First-principles data

- α-cristobalite SiO₂(101) surface with 4.9 NH₂ groups per nm², etch step (*O)3Si(NH2) + HCl(g) → (*O)2SiCl(NH2) + *OH (HCl breaking the Si-O back bond), lateral cell size: 1.63 nm²: transition-state theory on HSE06-D3(BJ)//r2SCAN+rVV10 (remark: r2SCAN+rVV10 missed its lab check on barriers; a higher saddle may lie on the way; a proton is already shared or passed in the adsorbed state; the surface is metastable, as it has a lower form) log10 of the rate constant in s⁻¹ for reaction from the adsorbed state at 25 °C -19.9, log10 of the rate constant in s⁻¹ for reaction from the adsorbed state at 250 °C -6.0, log10 of the rate constant in s⁻¹ for reaction from the adsorbed state at 600 °C 1.5
- clean germanium (001) surface with a 2×1 reconstruction, reaction PH2C(CH3)3(g) → PHC(CH3)3* + H* (dissociative adsorption) at the two atoms of one dimer (bare Ge and bare Ge), 2.56 nm² simulation cell: transition-state theory on HSE06-D3(BJ)//r2SCAN+rVV10 (remark: r2SCAN+rVV10 missed its lab check on barriers) log10 of the rate constant in s⁻¹ from the adsorbed state at 300 °C 4.8, log10 of the rate constant in s⁻¹ from the adsorbed state at 400 °C 6.0, log10 of the rate constant in s⁻¹ from the adsorbed state at 500 °C 6.9
- β-Si3N4(0001) with 6.0 NH2 and 6.0 NH per nm², reaction N-H* + SiH3(NEt2) → N-SiH3* + HNEt2 (first ligand exchange), 1.50 nm² cell: transition-state theory on HSE06-D3(BJ)//r2SCAN+rVV10 with a ωB97M-V cluster correction (remark: r2SCAN+rVV10 missed its lab check on barriers) log10 of the rate constant (s⁻¹) for reaction from the adsorbed state at 100 °C -5.3, log10 of the rate constant (s⁻¹) for reaction from the adsorbed state at 200 °C -1.7, log10 of the rate constant (s⁻¹) for reaction from the adsorbed state at 300 °C 0.6, log10 of the rate constant (s⁻¹) for reaction from the adsorbed state at 400 °C 2.3